Computed values

RPBE run on W at the Σ3 (112)[1-10] symmetric tilt grain boundary in fcc Cu, one solute atom per 0.63 nm² (remark: only its sign in r2SCAN was checked against measurements) finished: Rice-Wang change in the work of separation per solute atom (negative if embrittling) (solute at its most stable site on either fracture surface) = 0.07 eV
PBEsol run on Ni-site Mn at the Σ11 symmetric tilt grain boundary with (113) boundary plane and [1-10] tilt axis in fluorite NiSi2, 1 solute atom per 0.72 nm² (remark: not checked against measurements; the cut leaves faces that lie above the crystal's plain ones) finished: Rice-Wang change in the work of separation per solute atom (negative if embrittling) (solute at its most stable site on either fracture surface) = 1.18 eV
PBEsol run on Cr at the coincidence interface of Cu(111) with bcc Ta(110), A = 0.78 nm² per solute, coincidence lattice of 14:10 surface meshes, azimuthal rotation 10.2°, Ta strained by 3.1% and -2.7% (remark: the same calculation in r2SCAN missed its lab check; an idealized interface, with no sites tried inside the Ta; the conductor would break within itself first) finished: Rice-Wang change in the work of separation per solute atom (negative if embrittling) (solute on the Ta fracture surface) = 0.60 eV
r2SCAN run on Sn at the coincidence interface of Ru(0001) with Ti(0001), one solute atom per 1.01 nm², matched at 16:13 surface cells, rotated by 13.9°, Ti strained by 2.2% and 2.2% (remark: this method missed its lab check; an idealized interface, with no sites tried inside the Ti; the conductor would break within itself first) finished: Rice-Wang change in the work of separation per solute atom (negative if embrittling) (solute on the Ti fracture surface) = -1.01 eV, change in the work of separation per area (solute on the Ti fracture surface) = -0.16 J/m²
RPBE run on C in an interstitial site of the (114) symmetric tilt grain boundary about [1-10] in C11b WSi2, 1 solute atom per 0.82 nm² (remark: not checked against measurements) finished: Rice-Wang change in the work of separation per solute atom (negative if embrittling) (solute at its most stable site on either fracture surface) = -1.78 eV
r2SCAN run on interstitial F at the coincidence interface of C54 TiSi2(001) with N-terminated TiN(111), one solute atom per 1.38 nm², matched at 7:19 surface cells, rotated by 4.2°, TiN strained by -3.1% and -3.6%, with a the shortest axis and c the longest (remark: this method missed its lab check; an idealized interface, with no sites tried inside the TiN; on the faces it's nearly two separate defects; the fracture surfaces are metastable; may depend strongly on the coverage; the host has moments that may be an artifact; the conductor would break within itself first) finished: Rice-Wang change in the work of separation per solute atom (negative if embrittling) (solute on the TiN fracture surface) = -0.97 eV, change in the work of separation per area (solute on the TiN fracture surface) = -0.11 J/m²
PBEsol run on In at the coincidence interface of Cu(111) with Ti(0001), one solute atom per 0.66 nm², matched at 4:3 surface cells, rotated by 30°, Ti strained by -0.6% and -0.6% (remark: the same calculation in r2SCAN missed its lab check; an idealized interface, with no sites tried inside the Ti; the conductor would break within itself first) finished: Rice-Wang change in the work of separation per solute atom (negative if embrittling) (solute on the Cu fracture surface) = -1.06 eV
r2SCAN run on C substituting for Si at the metastable form of the coincidence interface of Si-terminated NiSi2(111) with N-terminated TiN(111), 0.88 nm² of interface per solute atom, surface cell ratio 7:12, relative rotation 10.9°, residual TiN strain -2.8% / -2.8% (remark: this method missed its lab check; an idealized interface, with no sites tried inside the TiN; the clean interface may be only metastable; the conductor would break within itself first; the fracture surfaces are metastable) finished: Rice-Wang change in the work of separation per solute atom (negative if embrittling) (solute on the NiSi2 fracture surface) = 0.42 eV, change in the work of separation per area (solute on the NiSi2 fracture surface) = 0.08 J/m²